When Al1 Ba1 Si1 (P-6m2) (cell parameters taken from BaAlGe) is calculated with r²SCAN, the orientationally averaged ρλ figure of merit is 22.97 10⁻¹⁶ Ω m², the in-plane ρλ product is 18.34 10⁻¹⁶ Ω m², the ρλ along the c-axis is 46.34 10⁻¹⁶ Ω m², the Poisson's ratio from the Hill-averaged bulk and shear moduli is 0.178, the longitudinal wave speed cL in a polycrystal is 5.128 km s⁻¹ and the S-wave velocity of the polycrystalline material is 3.211 km s⁻¹.
We ran GGA-PBEsol on RhCuAl2 (P4/mmm) and found that its orientationally averaged ρλ figure of merit is 11.33 10⁻¹⁶ Ω m², its in-plane ρλ product is 15.13 10⁻¹⁶ Ω m², its ρλ along the c-axis is 7.543 10⁻¹⁶ Ω m², its Poisson's ratio from the Hill-averaged bulk and shear moduli is 0.309, its longitudinal wave speed cL in a polycrystal is 6.137 km s⁻¹ and its S-wave velocity of the polycrystalline material is 3.228 km s⁻¹.
When Co2 Rh1 Ta1 (P4/mmm) is calculated with GGA-PBEsol, the orientationally averaged ρλ figure of merit is 9.757 10⁻¹⁶ Ω m², the in-plane ρλ product is 10.00 10⁻¹⁶ Ω m², the ρλ along the c-axis is 9.298 10⁻¹⁶ Ω m², the Poisson's ratio from the Hill-averaged bulk and shear moduli is 0.266, the longitudinal wave speed cL in a polycrystal is 6.028 km s⁻¹ and the S-wave velocity of the polycrystalline material is 3.404 km s⁻¹.
When C2 Nb1 Si1 (P3m1) is calculated with GGA-PBEsol, the orientationally averaged ρλ figure of merit is 10.33 10⁻¹⁶ Ω m², the in-plane ρλ product is 12.40 10⁻¹⁶ Ω m², the ρλ along the c-axis is 7.745 10⁻¹⁶ Ω m², the Poisson's ratio from the Hill-averaged bulk and shear moduli is 0.310, the longitudinal wave speed cL in a polycrystal is 7.987 km s⁻¹ and the S-wave velocity of the polycrystalline material is 4.192 km s⁻¹.